First-principles data

We ran PBEsol on Cr2O3 (R-3c) and found that its maximum atom-resolved spin moment is 2.130 μB. Measurements on it find an ordered moment of 2.8 μB (corundum, for Cr, neutron diffraction).
We ran PBEsol on N substituting for O (3-fold site) in HfO2 (Pca21) (12.5% N) (remark: doubtful) and found that its maximum atom-resolved spin moment is 0.506 μB.
We ran HSEsol on a neutral C interstitial in C (Fmmm) (24-atom cell) and found that its maximum atom-resolved spin moment is 0.167 μB.
We ran r²SCAN on Hg_Ga in InCuGa2O4 (P-6m2, no. 187) (1 out of 8) and found that its maximum atom-resolved spin moment is 0.125 μB.
When a free-standing 2D crystal of CrGaS2Br2 (Pmm2, no. 25) (2 monolayers) is calculated with rev-vdW-DF2, the maximum atom-resolved spin moment is 2.840 μB.
We ran PBEsol on Hf substituting for La in LaN3O6 (R3m) (1 in 5) and found that its maximum atom-resolved spin moment is 0.037 μB.
When CoCl2 (cobalt chloride) (C2/m, no. 12) is calculated with rVV10, the maximum atom-resolved spin moment is 2.475 μB. Measurements on CoCl2 (rhombohedral, R-3m) find an ordered moment of 3.1 μB (for Co, neutron diffraction).
We ran PBE on V_Mg^× in wurtzite magnesium telluride (calculated in a cell of 36 atoms) and found that its maximum atom-resolved spin moment is 0.201 μB.
When a free-standing 2D crystal of tolbachite (copper(II) chloride) (C2/m, no. 12) (3 monolayers) is calculated with PBE, the maximum atom-resolved spin moment is 0.509 μB.
When CrZrO3 (Pnma, no. 62) is calculated with PBE+U (remark: not the ground state), the maximum atom-resolved spin moment is 3.672 μB.
When the (100) FeAlF5 surface (Immm, no. 71) (film 5.4 angstroms in thickness) is calculated with RPBE, the maximum atom-resolved spin moment is 3.611 μB.
We ran PBEsol on VGaO3 (R-3, no. 148) and found that its maximum atom-resolved spin moment is 1.446 μB.
When a (001) film of LaSe (about 9 Å thick, with Gd for the outermost La) is calculated with PBE, the maximum atom-resolved spin moment is 6.630 μB.
When N_O (site 4 of 5) in LaP3O9 (lanthanum metaphosphate) (C222_1, no. 20) (1 out of 18) is calculated with HSE06@PBE (remark: doubtful: differences from other cells or methods may come from unequal k-meshes, smearings or other settings), the maximum atom-resolved spin moment is 0.282 μB.
When Au substituting for Pd in Sr2PdO3 (Immm) (1 in 5) is calculated with LAK, the maximum atom-resolved spin moment is 0.306 μB.
When a free-standing 2D crystal of TiBr3 (titanium tribromide) is calculated with HSE06, the maximum atom-resolved spin moment is 0.906 μB.
When Al_i^× in wurtzite aluminum nitride (calculated in a cell of 36 atoms) is calculated with r2SCAN+D3(BJ), the maximum atom-resolved spin moment is 0.047 μB.
When O_F (1-fold site) in SnF4 (tin(IV) fluoride) (I4/mmm, no. 139) (+0.8% equibiaxial strain parallel to (001), O doping level 5%) is calculated with HSE06+D3(BJ) (remark: doubtful: differences from other cells or methods may come from unequal k-meshes, smearings or other settings), the maximum atom-resolved spin moment is 0.783 μB.
When a free-standing 2D crystal of CrAsBr (P3m1, no. 156) (4 monolayers) is calculated with rev-vdW-DF2, the maximum atom-resolved spin moment is 2.456 μB.
We ran rSCAN on P_O in RbTlO (P4/nmm, no. 129) (1 out of 8) and found that its maximum atom-resolved spin moment is 0.231 μB.
When BaSrTiVO6 (Pmmm, no. 47) is calculated with WC (remark: doubtful: the smearing may have much effect on the result), the maximum atom-resolved spin moment is 0.751 μB.
When AuBe5-type ZrNi5 (F-43m, no. 216) is calculated with r2SCAN+rVV10, the maximum atom-resolved spin moment is 0.680 μB.
When the (110) Fe2CoPd surface (P4/mmm, no. 123) (film 3.9 angstroms in thickness) is calculated with PBE (remark: doubtful: differences from other cells or methods may come from unequal k-meshes, smearings or other settings), the maximum atom-resolved spin moment is 2.948 μB.
We ran PBE+U on the (001) surface of Fe2TeO6 (P42/mnm) (17.9 Å film) (remark: not the ground state) and found that its maximum atom-resolved spin moment is 4.180 μB.
We ran r²SCAN on In substituting for Zn in Zn4TeSe3 (P-43m) (1 in 16) and found that its maximum atom-resolved spin moment is 0.206 μB.
We ran PBE on Co3ZnF8 (P2/m, no. 10) and found that its maximum atom-resolved spin moment is 2.641 μB.
We ran HSE06 on a sheet of VNi3Te8 (C2/m) (1 layer) and found that its maximum atom-resolved spin moment is 1.935 μB.
We ran PBE on N_O (site 1 of 2) in ordered Sn0.5Si0.5O2 (C222_1, no. 20) (1 out of 16) (remark: doubtful) and found that its maximum atom-resolved spin moment is 0.549 μB.
When O3-type sodium chromium disulfide (R-3m, no. 166) is calculated with r²SCAN, the maximum atom-resolved spin moment is 3.070 μB. Experimentally, NaCrS2 (R-3m) has an ordered moment of 2.48 μB (for Cr, powder neutron diffraction).
We ran PBEsol on a neutral Sn vacancy (site 2 of 2) in HfSnO4 (Cm) (36-atom cell) and found that its maximum atom-resolved spin moment is 0.873 μB.
We ran PBE on NiO (nickel oxide) (R-3m, no. 166) (ε_biaxial = -3%, strain plane (0001)) and found that its maximum atom-resolved spin moment is 1.327 μB. In the lab, unstrained NiO (rhombohedral, R-3m) shows an ordered moment of 2 μB (for Ni, neutron diffraction).
When TiNbO4 (F222, no. 22) is calculated with PBEsol, the maximum atom-resolved spin moment is 0.296 μB.